First-principles data

Calculations on the reaction AlCH3(g) → AlCH3* (adsorption of a growth species) on bare InN(11-20) (1.40 nm² slab cell) with HSE06-D3(BJ)//r2SCAN+rVV10 (remark: not checked against measurements) yield an adsorption energy E(surface + adsorbate) − E(surface) − E(free adsorbate) of -3.52 eV.
Calculations on adsorbed S on the stepped (211) face of Rh (lowest-energy site at a coverage of 1.4 S/nm²) with RPBE on rescaled rev-vdW-DF2 geometries (remark: the same calculation in rev-vdW-DF2 missed its lab check on pure metals) yield a binding energy of S on the surface with respect to gaseous H2S − H2 (negative when exothermic) of -2.03 eV.
With r2SCAN+rVV10, we obtain for the reaction Sb2(g) → Sb2* (adsorption of a growth species) on clean Si(111)-(2×2) with adatoms (1.54 nm² slab cell) (remark: not checked against measurements; a bond of the slab itself opens) an adsorption energy E(surface + adsorbate) − E(surface) − E(free adsorbate) of -3.89 eV.
Calculations on atomic F on the Si-terminated C49-TiSi2(021) surface (axes a < c < b, 1.2 F atoms/nm², most stable site) with BEEF-vdW on rescaled rev-vdW-DF2 geometries (remark: the same calculation in rev-vdW-DF2 missed its lab check on pure metals; the real surface would probably be partly covered by its own adatoms) yield an adsorption energy of F referenced to gaseous HF minus ½ H2, negative if exothermic of -1.24 eV.
Calculations on one Ar atom on free-standing graphene with a divacancy rebuilt as three pentagons and three heptagons with RPBE-D3(0) on r2SCAN+rVV10 geometries (remark: r2SCAN+rVV10 missed its lab check on the few such cases measured) yield an E_ads (physisorption, negative = bound) of -0.078 eV.
Calculations on one Ne atom on free-standing monolayer 1H-MoS2 with a vacancy of one Mo and all its six S neighbours with rev-vdW-DF2 on r2SCAN+rVV10 geometries (remark: r2SCAN+rVV10 missed its lab check on the few such cases measured) yield an E_ads (physisorption, negative = bound) of -0.051 eV.
With BEEF-vdW on rescaled rev-vdW-DF2 geometries, we obtain for atomic C on the TiN(100) surface (1.4 C atoms/nm², most stable site) (remark: the same calculation in rev-vdW-DF2 missed its lab check on pure metals; run without spin, though it may be magnetic) an energy change for decomposition of gaseous CH4 into adsorbed C and 2 H2(g) (negative if energy is released) of 3.42 eV.
Calculations on surface-bound atomic phosphorus on platinum (111) (lowest-energy site at a coverage of 2.1 P/nm²) with RPBE on rescaled rev-vdW-DF2 geometries (remark: the same calculation in rev-vdW-DF2 missed its lab check on pure metals) yield an adsorption energy for PH3(g) + * → P* + 3/2 H2(g) (negative if exothermic) of -1.97 eV.
With RPBE on rescaled rev-vdW-DF2 geometries, we obtain for surface-bound atomic phosphorus on niobium (110) (lowest-energy site at a coverage of 1.6 P/nm²) (remark: the same calculation in rev-vdW-DF2 missed its lab check on pure metals) an adsorption energy for PH3(g) + * → P* + 3/2 H2(g) (negative if exothermic) of -1.90 eV.
With r2SCAN+rVV10, we obtain for one HF molecule on free-standing monolayer 1H-MoS2 with a vacancy of one Mo and three of its S neighbours (cut from the upper face) (remark: r2SCAN+rVV10 missed its lab check on the few such cases measured; the defect has reconstructed, with an atom moved to another site; the molecule can also react with the sheet) an adsorption energy E_ads (upper-face physisorbed state, negative if bound) of -0.230 eV.
Calculations on one He atom on suspended single-layer 1H-MoSe2 with one upper-face Se replaced by O with HSE06-D3(BJ) on r2SCAN+rVV10 geometries (remark: r2SCAN+rVV10 missed its lab check on the few such cases measured) yield an adsorption energy E_ads (upper-face physisorbed state, negative if bound) of -0.034 eV.
Calculations on surface-bound atomic oxygen on tungsten (100) (lowest-energy site at a coverage of 1.2 O/nm²) with rev-vdW-DF2 (remark: this method missed its lab check on pure metals) yield a binding energy of O on the surface with respect to gaseous H2O − H2 (negative when exothermic) of -1.80 eV.
With RPBE on rescaled rev-vdW-DF2 geometries, we obtain for the atomic B adsorbate on the Si-terminated NiSi2 (111) facet (lowest-energy site at a coverage of 2.0 B/nm²) (remark: the same calculation in rev-vdW-DF2 missed its lab check on pure metals) an adsorption energy for BH3(g) + * → B* + 3/2 H2(g) (negative if exothermic) of 1.07 eV.
Calculations on surface-bound atomic hydrogen on ruthenium (10-11) (lowest-energy site at a coverage of 1.5 H/nm²) with r2SCAN+rVV10 on rescaled rev-vdW-DF2 geometries (remark: the same calculation in rev-vdW-DF2 missed its lab check on pure metals) yield a ΔE_H = E(H*) − E(*) − ½ E(H2, gas) of -0.72 eV.
Calculations on surface-bound atomic sulfur on palladium (100) (lowest-energy site at a coverage of 1.6 S/nm²) with RPBE on rescaled rev-vdW-DF2 geometries (remark: the same calculation in rev-vdW-DF2 missed its lab check on pure metals) yield a binding energy of S on the surface with respect to gaseous H2S − H2 (negative when exothermic) of -1.91 eV.